First-principles data

Ti2AuAl3 (P63/mmc), 197Au Mössbauer spectrum by r2SCAN -> Au quadrupole splitting 0.40 mm/s, principal component of the electric field gradient at the gold site 3.76 ×10²¹ V/m², (V_xx − V_yy)/V_zz at the Au site 0.00